Computed values

HfSeTe (space group C2/m); GGA-PBE; density of states at the Fermi level: 0.136 states/eV per atom
orthorhombic KLaAl2Ge2 (space group Pmm2); GGA-PBE; density of states N(E) averaged over approximately EF ± 0.2 eV: 0.431 states/eV per atom
CuMnSb (space group I-4m2), +2% biaxial strain in the (100) plane; r²SCAN; maximum spin magnetic moment on a single atom: 4.229 μ_B; vs experiment: unstrained CuMnSb (cubic, F-43m): ordered moment = 3.9 μB (for Mn, 4.2 K)
tetragonal BaSrOSe (space group P4/mmm), on the lattice of BaSrOS; MS2; calculated band gap Eg: 1.9 eV
hexagonal RuRh3 (space group P6_3/mmc); RPBE; density of states N(E) averaged over approximately EF ± 0.2 eV: 1.481 states/eV per atom
monoclinic InSbOF5 (space group C2/m), +6.75% shear strain between [001] and [010]; SevenNet-0 (machine-learned potential); strain energy Es: 2.663 meV/atom; tangential stress: 0.852 GPa
tetragonal Pt2Cu3Al5 (space group P4/mmm), +0.75% biaxial strain in the (001) plane; EAM (force field) (remark: doubtful: it relaxed to a cell whose proportions differ from the given one's by over 8%); strain energy Es: 0.586 meV/atom; average in-plane stress (tensile positive): 0.846 GPa
monoclinic Bi3SbTe6 (space group Cm), -2% biaxial strain in the (100) plane; PBE+D3(BJ); cell volume per atom: 32 Å³ per atom
orthorhombic MgCdGa2Al2O8 (space group Imm2); GGA-PBEsol; electron effective mass: 0.28 m0
orthorhombic AuZnGa4 (space group Pmn2_1); PET-OMat-S (machine-learned potential); formation energy from the elements: -0.1 eV/atom
tetragonal LuMn4Al8 (space group I4/mmm), +2.4% shear strain between [110] and [001]; GGA-PBEsol; density of states N(E) averaged over approximately EF ± 0.4 eV: 0.666 states/eV per atom; strain energy Es: 2.167 meV/atom; tangential stress: 2.049 GPa
As2Se3, two-dimensional structure, +0.8% uniaxial strain along a shortest lattice vector; PET-MAD-S 1.6 (machine-learned potential) (remark: doubtful: it relaxed to a cell whose proportions differ from the given one's by over 8%); strain energy Es: 0.073 meV/atom; σ2D (uniaxial, tensile positive): 0.054 N/m